First-principles data

Task: estimate the HSE06 result for ordered Mg<sub>0.5</sub>Hg<sub>0.5</sub>Te in #115.
Answer: theoretical energy band gap 1.41 eV

Task: estimate the the Wannier-Mott model (on r2SCAN's masses and permittivity) result for AlSiTe in #166 (remark: by the Wannier-Mott model).
Answer: theoretical electron–hole binding energy counted in the optical gap E<sub>opt</sub> 0.03 eV

Task: estimate the r2SCAN result for the (0 1 0) Co<sub>2</sub>Ni<sub>3</sub>Th surface in #65.
Answer: specific surface energy 1.94 J/m2

Q: What does r2SCAN+U give for H<sub>3</sub>LiNi<sub>2</sub>O<sub>14</sub>P<sub>4</sub> in #9 (remark: the magnetic order is undecided)?
A: The maximum magnetic moment on an individual atom is 1.74 μB, the saturation magnetisation μ_0M_s is 0.18 T and the energy of the lowest non-ferromagnetic order relative to the ferromagnetic state is 0.0 meV per magnetic atom.